DFT results

Compound; Case; Theory; Remark; Result
amorphous In-Zn oxide (In:Zn = 1:5); "Zn atom (with a share of the trapped electrons; neighbours O at 1.94, 1.95 and 2.07 Å; nearest metal Zn at 2.42 Å; 4.34 Å from the defect) at interstitial H (charge -1; as a hydroxyl; nearest metals Zn at 2.4 Å, Zn at 2.4 Å, In at 2.6 Å, Zn at 2.7 Å and In at 2.9 Å)"; HSE06 on r2SCAN geometries; "such values missed their lab check; a learned potential made the glass; it may ionize in a larger cell; metals trap two of the electrons, and in HSE06 such forms are almost never as stable as charge +1"; "C_Q (e²qQ/h) of ⁶⁷Zn -22.5 MHz; η (EFG) 0.38"
amorphous oxide with a metal composition of In:Ga:Zn = 1:4:1; "Zn atom (bonded to 4 O; 3.01 Å from the defect) at an O vacancy holding one H (charge -1; as H on metal; the missing O was bonded to 1 In, 1 Ga and 1 Zn; nearest metals Zn at 2.2 Å, Ga at 2.2 Å, In at 2.5 Å, Ga at 2.8 Å and Zn at 3.1 Å)"; r²SCAN; "such values missed their lab check; a learned potential made the glass; it may ionize in a larger cell; metals trap two of the electrons, and in HSE06 such forms are almost never as stable as charge +1"; "C_Q (e²qQ/h) of ⁶⁷Zn 10.2 MHz; η (EFG) 0.34"
amorphous In-Zn mixed oxide with a molar In-to-Zn ratio of 1:2; Zn atom (bonded to 4 O at 1.90 to 1.99 Å) (the higher in coupling of 2 such), defect-free, quenched sample 5; LAK on r2SCAN geometries; "such values missed their lab check; a learned potential made the glass"; C_Q (e²qQ/h) of ⁶⁷Zn 14.2 MHz
amorphous Ga-Zn oxide (Ga:Zn = 1:5); "Zn atom (bonded to 4 O; 3.11 Å from the defect) at an O vacancy holding one H (charge -1; as H on metal; the missing O was bonded to 4 Zn; nearest metals Zn at 1.6 Å, Zn at 1.8 Å, Zn at 2.1 Å, Zn at 2.3 Å and Zn at 3.1 Å)"; r²SCAN; "such values missed their lab check; a learned potential made the glass; it may ionize in a larger cell; metals trap two of the electrons, and in HSE06 such forms are almost never as stable as charge +1"; "C_Q (e²qQ/h) of ⁶⁷Zn 22.7 MHz; η (EFG) 0.62"
amorphous Ga-Zn mixed oxide with a molar Ga-to-Zn ratio of 2:1; Zn atom (bonded to 4 O at 1.92 to 2.05 Å), defect-free, quenched sample 4; LAK on r2SCAN geometries; "such values missed their lab check; a learned potential made the glass"; C_Q (e²qQ/h) of ⁶⁷Zn -10.3 MHz
amorphous In-Zn mixed oxide with a molar In-to-Zn ratio of 2:1; "Zn atom (with a share of the trapped electrons; neighbours O at 1.94, 2.05 and 2.08 Å; nearest metal Zn at 2.41 Å; 1.74 Å from the defect) at an O vacancy with one H 3.7 Å away (charge -1; as H on metal; the missing O was bonded to 1 In and 2 Zn; the metals nearest to the vacant site are Zn at 1.7 Å, In at 1.8 Å, Zn at 1.8 Å, Zn at 3.0 Å and In at 3.4 Å)"; r²SCAN; "such values missed their lab check; a learned potential made the glass; it may ionize in a larger cell; metals trap two of the electrons, and in HSE06 such forms are almost never as stable as charge +1; the sign means little, as η is near 1"; "C_Q (e²qQ/h) of ⁶⁷Zn -12.6 MHz; η (EFG) 0.86"
amorphous Ga-Zn mixed oxide with a molar Ga-to-Zn ratio of 1:2; "Zn atom (bonded to 4 O; 2.83 Å from the defect) at interstitial H (charge -1; as H on metal; nearest metals Ga at 1.6 Å, Zn at 1.7 Å, Zn at 2.8 Å, Ga at 3.1 Å and Zn at 3.4 Å)"; LAK on r2SCAN geometries; "such values missed their lab check; a learned potential made the glass; usually not the lowest form at this charge; includes a lasting rearrangement of the glass"; C_Q (e²qQ/h) of ⁶⁷Zn -28.8 MHz
amorphous oxide with a metal composition of In:Ga:Zn = 5:1:6; "Zn atom (bonded to 4 O; 3.13 Å from the defect) at interstitial H (charge +1; as a hydroxyl; nearest metals Zn at 2.4 Å, In at 2.5 Å, In at 2.6 Å, In at 2.7 Å and In at 3.0 Å)"; r²SCAN; "such values missed their lab check; a learned potential made the glass; the structure isn't a minimum in HSE06"; "C_Q (e²qQ/h) of ⁶⁷Zn 13.9 MHz; η (EFG) 0.88"
amorphous oxide with a metal composition of In:Ga:Zn = 1:2:1; "Zn atom (bonded to 5 O; to 4 O without the defect; 3.70 Å from the defect) at an O vacancy with one H 3.9 Å away (charge -1; as H on metal; the missing O was bonded to 1 In and 2 Ga; the metals nearest to the vacant site are In at 1.4 Å, Ga at 1.7 Å, Zn at 2.2 Å, Ga at 2.8 Å and Zn at 3.6 Å)"; r²SCAN; "such values missed their lab check; a learned potential made the glass; metals trap two of the electrons, and in HSE06 such forms are almost never as stable as charge +1"; "C_Q (e²qQ/h) of ⁶⁷Zn -24.0 MHz; η (EFG) 0.29"
amorphous oxide with a metal composition of In:Ga:Zn = 1:3:6; "Zn atom (bonded to 4 O; 3.61 Å from the defect) at an O vacancy holding one H (charge -1; as H on metal; the missing O was bonded to 1 Ga and 3 Zn; nearest metals Ga at 1.8 Å, Zn at 2.0 Å, Zn at 2.0 Å, Zn at 2.6 Å and In at 3.3 Å)"; HSE06 on r2SCAN geometries; "such values missed their lab check; a learned potential made the glass; it may ionize in a larger cell; metals trap two of the electrons, and in HSE06 such forms are almost never as stable as charge +1"; C_Q (e²qQ/h) of ⁶⁷Zn 22.8 MHz
amorphous Ga-Zn mixed oxide with a molar Ga-to-Zn ratio of 5:1; "Zn atom (bonded to 4 O; 3.02 Å from the defect) at interstitial H (charge -1; as H on metal; nearest metals Ga at 1.6 Å, Ga at 2.3 Å, Ga at 2.8 Å, Ga at 2.9 Å and Zn at 3.0 Å)"; LAK on r2SCAN geometries; "such values missed their lab check; a learned potential made the glass; usually not the lowest form at this charge; the sign means little, as η is near 1"; C_Q (e²qQ/h) of ⁶⁷Zn 11.5 MHz
amorphous In-Ga-Zn oxide (In:Ga:Zn = 5:1:3); "Zn atom (bonded to 4 O; 3.11 Å from the defect) at interstitial H (charge -1; as a hydroxyl; nearest metals Zn at 2.4 Å, Zn at 2.5 Å, In at 2.7 Å, In at 3.0 Å and Zn at 3.1 Å)"; r²SCAN; "such values missed their lab check; a learned potential made the glass; it may ionize in a larger cell; metals trap two of the electrons, and in HSE06 such forms are almost never as stable as charge +1"; "C_Q (e²qQ/h) of ⁶⁷Zn 15.1 MHz; η (EFG) 0.53"
a-InGaZnO4 at a low density of 5.24 g/cm³; "Zn atom (neighbours O at 1.95, 2.03 and 2.09 Å; H at 1.53 Å; nearest metal Zn at 2.96 Å; 1.53 Å from the defect) at an O vacancy with one H 4.2 Å away (charge -1; as H on metal; the missing O was bonded to 2 In and 1 Zn; the metals nearest to the vacant site are In at 1.6 Å, In at 1.8 Å, Zn at 2.2 Å, Zn at 2.6 Å and In at 3.4 Å)"; LAK on r2SCAN geometries; "such values missed their lab check; a learned potential made the glass; metals trap two of the electrons, and in HSE06 such forms are almost never as stable as charge +1"; "C_Q (e²qQ/h) of ⁶⁷Zn -33.4 MHz; η (EFG) 0.63"
amorphous In-Zn oxide (In:Zn = 1:3); "Zn atom (bonded to 5 O; 3.39 Å from the defect) at an O vacancy holding one H (charge +1; as H on metal; the missing O was bonded to 1 In and 3 Zn; nearest metals Zn at 1.8 Å, In at 2.1 Å, Zn at 2.5 Å, Zn at 2.6 Å and Zn at 2.9 Å)"; HSE06 on r2SCAN geometries; "such values missed their lab check; a learned potential made the glass; the sign means little, as η is near 1"; C_Q (e²qQ/h) of ⁶⁷Zn -20.9 MHz
amorphous In-Ga-Zn oxide (In:Ga:Zn = 1:1:4); "Zn atom (bonded to 5 O; to 4 O without the defect; 2.49 Å from the defect) at interstitial H (charge -1; as a hydroxyl; nearest metals Zn at 2.3 Å, Zn at 2.5 Å, Zn at 2.5 Å, Zn at 2.6 Å and Ga at 2.9 Å)"; HSE06 on r2SCAN geometries; "such values missed their lab check; a learned potential made the glass; it may ionize in a larger cell; metals trap two of the electrons, and in HSE06 such forms are almost never as stable as charge +1; includes a lasting rearrangement of the glass"; C_Q (e²qQ/h) of ⁶⁷Zn 17.8 MHz
amorphous In-Ga-Zn oxide (In:Ga:Zn = 2:1:2); Zn atom (bonded to 4 O at 1.91 to 2.13 Å), defect-free, quenched sample 7; LAK on r2SCAN geometries; "such values missed their lab check; a learned potential made the glass"; C_Q (e²qQ/h) of ⁶⁷Zn 19.9 MHz
amorphous oxide with a metal composition of In:Ga:Zn = 2:1:3; "Zn atom (bonded to 4 O; 3.34 Å from the defect) at interstitial H (charge -1; as H on metal; nearest metals Zn at 1.7 Å, In at 1.8 Å, Zn at 2.7 Å, Zn at 2.8 Å and Zn at 3.0 Å)"; HSE06 on r2SCAN geometries; "such values missed their lab check; a learned potential made the glass; usually not the lowest form at this charge; includes a lasting rearrangement of the glass"; C_Q (e²qQ/h) of ⁶⁷Zn -19.9 MHz
amorphous In-Ga-Zn oxide (In:Ga:Zn = 2:3:1); Zn atom (bonded to 4 O at 1.91 to 2.04 Å), defect-free, quenched sample 4; r2SCAN with semicore states; "such values missed their lab check; a learned potential made the glass"; C_Q (e²qQ/h) of ⁶⁷Zn 21.2 MHz
amorphous oxide with a metal composition of In:Ga:Zn = 1:3:2; "Zn atom (bonded to 4 O; 3.93 Å from the defect) at an O vacancy holding two H (charge +2; as one H on metal and a hydroxyl; the missing O was bonded to 1 Ga and 3 Zn; nearest metals Zn at 1.8 Å, Zn at 1.9 Å, Ga at 2.2 Å, Zn at 2.9 Å and Ga at 3.3 Å)"; r²SCAN; "such values missed their lab check; a learned potential made the glass"; "C_Q (e²qQ/h) of ⁶⁷Zn -6.6 MHz; η (EFG) 0.70"
amorphous Ga-Zn mixed oxide with a molar Ga-to-Zn ratio of 1:1; "Zn atom (bonded to 3 O; to 4 O without the defect; 2.53 Å from the defect) at an O vacancy (charge 0; the missing O was bonded to 2 Ga and 1 Zn; nearest metals Ga at 1.5 Å, Ga at 1.7 Å, Zn at 2.5 Å, Ga at 3.5 Å and Ga at 3.8 Å)"; HSE06 on r2SCAN geometries; "such values missed their lab check; a learned potential made the glass"; C_Q (e²qQ/h) of ⁶⁷Zn 45.7 MHz
amorphous oxide with a metal composition of In:Ga:Zn = 4:1:1; "Zn atom (bonded to 4 O; 3.86 Å from the defect) at an O vacancy holding one H (charge -1; as H on metal; the missing O was bonded to 3 In and 1 Zn; nearest metals In at 1.9 Å, Zn at 2.2 Å, In at 2.3 Å, In at 2.5 Å and Ga at 3.2 Å)"; HSE06 on r2SCAN geometries; "such values missed their lab check; a learned potential made the glass; it may ionize in a larger cell; metals trap two of the electrons, and in HSE06 such forms are almost never as stable as charge +1"; C_Q (e²qQ/h) of ⁶⁷Zn -28.7 MHz
amorphous In-Zn mixed oxide with a molar In-to-Zn ratio of 1:1; "Zn atom (bonded to 4 O; 1.99 Å from the defect) at an O vacancy (charge +2; the missing O was bonded to 1 In and 2 Zn; nearest metals Zn at 2.0 Å, Zn at 2.1 Å, In at 2.2 Å, Zn at 3.4 Å and Zn at 3.6 Å)"; HSE06 on r2SCAN geometries; "such values missed their lab check; a learned potential made the glass"; C_Q (e²qQ/h) of ⁶⁷Zn 13.4 MHz